First-principles data

With PBEsol on r2SCAN geometries, we obtain for one impact of a neutral 50 eV Ar atom on α-quartz SiO2(0001) with 9.7 geminal silanols per nm², F-substituted at 9.7 OH sites per nm² (polar angle 0°, aim 0.1 Å from highest Si, trajectory clearing F at 1.3 Å above the top by 0.91 Å and Si at the top by 0.10 Å, T_slab = 0 K, at F_max on the projectile) (remark: not checked against measurements; one trajectory, not a mean) a potential energy (relative to the slab at rest and the projectile far away) of 14.29 eV.
Calculations on one impact of a neutral 15 eV Ar atom on initially clean buckled-dimer Si(100)-p(2×2) with 10.2 Cl atoms added per nm² (incident along the surface normal, on a trajectory passing 1.55 Å from the Cl atom 0.7 Å below the top and 1.81 Å from the Cl atom 1.9 Å below the top, substrate at 0 K, at the moment of maximum force on the projectile) with PBEsol on r2SCAN geometries (remark: not checked against measurements; one trajectory, not a mean) yield a potential energy (relative to the slab at rest and the projectile far away) of 3.49 eV.